MACE-MPA-0 (machine-learned potential) run on SrNiSeO6 (space group P312, No. 149) (remark: without LO-TO splitting) finished: highest phonon wavenumber at q = 0 (without LO–TO splitting) = 638 cm-1